{"compound": "a-SiO2 with 4.1 surface OH sites per nm²", "system": "band of the rock of CH3 bonded to C (mixed with the rock of CH3 bonded to N; the highest in wavenumber of 3 such; 3 modes per cell) at the reacting site before the step O-H* + O-Hf(NEtMe)3* → (O)2Hf(NEtMe)2* + HNEtMe (earlier: Hf(NEtMe)4 binds at O-H and loses NEtMe as HNEtMe), simulation cell of 1.5 nm²", "method": "r2SCAN+rVV10", "remark": "such values missed their lab check in r2SCAN+rVV10; one small patch, and a learned potential made the glass", "minimum harmonic wavenumber among the band's modes [cm-1]": 1071, "highest harmonic frequency in the band [cm-1]": 1083}
{"compound": "elementary step Al(C2H5)F2* → Al(C2H5)F* + F* at the Al/Ir-terminated (110) surface of IrAl", "method": "r2SCAN+rVV10//rev-vdW-DF2", "remark": "this method puts whole depositions too far uphill", "reaction energy with each species adsorbed separately [eV]": 0.78}